Within HSE06+D3(BJ), an Arᵢ (q = 0) center in La₂SnI₂ in P3̄m1, #164 (35-atom cell) is found to have a calculated widest gap near the Fermi level of 0.443 eV and a calculated gap between filled and empty levels of 0.443 eV.